Compound; Symmetry; Case; Functional; Result
W4Fe5B6; P4/mbm; -; r²SCAN; E_form -0.3 eV/atom
Ca4MgAl10C10; R3m; -; AMSET (on r2SCAN's bands); "photodiode electron mobility μ_n 156.5 cm2/V·s; mobility μ_p of holes in the photodiode material 19.5 cm2/V·s"
orthorhombic silicon diarsenide; Pbam; -; r2SCAN+rVV10; maximum directional lattice thermal conductivity at room temperature from the Boltzmann transport equation with r2SCAN 42.77 W m⁻¹ K⁻¹
Co2PdTe4; Fd-3m; -; r²SCAN; calculated bandgap 0.0 eV
trifluoramine (NF3); R3m; -; r2SCAN+rVV10; mean atomic volume 14 Å³/atom
LuCu3O3; Im-3; -; r2SCANh; E_form -1.6 eV/atom
CuBe2; Fd-3m; (311) surface; r²SCAN; specific surface energy 2.4 J/m2
K4ZnGa12P10; I-43m; temperature: 900, bands: hse06, carriers: electrons, doping: 19; AMSET without the carriers' screening of phonons (r2SCAN's bands fitted to HSE06's, with spin-orbit coupling); "Seebeck coefficient calculated with AMSET at 900 K and an electron concentration of 10¹⁹ cm⁻³ -438 uV/K; peak n-type thermoelectric power factor S²σ at 900 K from AMSET 39.3 μW/(cm K²); maximum n-type power factor along the best axis at 900 K (AMSET) 39.3 μW/(cm K²); AMSET peak σS² along the most favourable axis divided by σS² along the least favourable axis at equal n-type doping and 900 K 1.0; peak n-type ZT at 900 K with an assumed lattice thermal conductivity 1.64"
BP7O10N6; P1; -; GW (G0W0 from r2SCAN); calculated bandgap 8.7 eV
Hf3O; P-31m; -; GGA-PBEsol; mean atomic volume 17 Å³/atom
LiGaGe2N4; I-4; -; HSE; E_form -0.4 eV/atom
aluminium orthovanadate (AlVO4); P-1; -; r²SCAN; E_form -2.8 eV/atom